DFT results

Q: What does r2SCAN give for a (10-1)-oriented surface of Co7Ge3 (space group C2/m, #12)?
A: The work function is 4.40 eV.